Calculations on 9R-BaO3Si (+1.5% biaxial strain in the (0001) plane, other dimensions held) with DFT (PBEsol) yield a m_e* of 0.40 m_e.
With HISS, we obtain for Ag6Co3Cu6Ru [Pm] (+1% uniaxial strain along [100], other dimensions held) a net magnetization of 0.50 Bohr magnetons per atom.